Al$_2$MgSiO$_6$ in Cmcm | TASK | calculated excess of the least direct gap over the band gap in TASK 0.00 eV
GaAlCl6 in P-31m | TASK | calculated excess of the least direct gap over the band gap in TASK 0.00 eV